DFT results

DD-PBE0 on HSE06 geometries predicts that Li at an interstitial site complexed with a Sc-on-Hf substitution (Li<sub>i</sub>–Sc<sub>Hf</sub>) in baddeleyite-type hafnium oxide (charge +1, spin 1/2, about C1 symmetry, nucleus: O with 3 Hf at 2.03 to 2.18 Å, 2.79 Å from the atom with the most spin) has a ¹⁷O A<sub>iso</sub> of -6.39 MHz, an electron–nuclear dipolar coupling constant T for ¹⁷O (A∥ = A<sub>iso</sub> + 2T) of -6.68 MHz and an atomic spin population (Voronoi partitioning) of 0.037 electrons.

PBEsol on HSE06 geometries predicts that Cl on O's site next to Ta on Zr's site in monoclinic ZrO2 (P21/c) (charge -1, spin 1/2, on the O site with 3 Zr at a mean 2.09 Å, about C1 symmetry, nucleus: O with 2 Zr at 2.06 to 2.13 Å and 1 Ta at 2.09 Å, 2.09 Å from the atom with the most spin) (remark: this charge is never the stable one) has a ¹⁷O A<sub>iso</sub> of 2.35 MHz, an electron–nuclear dipolar coupling constant T for ¹⁷O (A∥ = A<sub>iso</sub> + 2T) of -2.42 MHz and an atomic spin population (Voronoi partitioning) of 0.025 electrons.